DFT results

crystal  symmetry  case  method  result
ordered AlAs0.5P0.5  P-4m2, no. 115  -  r2SCAN+rVV10  density 3.08 g/cm³; energy above competing phases 6 meV/atom; cohesive energy 4.19 eV/atom
wolframite-type manganese tungstate  -  (0 1 0) face  r2SCAN+U+rVV10  surface energy 0.73 J/m2
ZrNiBC  P4/nmm  (110) surface, no spin  DFT-r2SCAN  work function 3.78 eV
ScGaO3  Pnma, no. 62  -  DFT-r2SCAN  magnetic moment 0.00 μB/atom
Ti2TaPt5  Ibam  (031) surface  DFT-r2SCAN  surface energy 2.13 J/m2
NbIr  Pmma  (102) surface  DFT-r2SCAN  work function 4.29 eV
Cu2CdSiS4  I-42m, no. 121  (0 0 1) face  DFT-r2SCAN  surface energy 0.39 J/m2
Na2CaSnS4  I-4, no. 82  -  DFT-r2SCAN  density 2.41 g/cm³; energy above competing phases 113 meV/atom; cohesive energy 3.68 eV/atom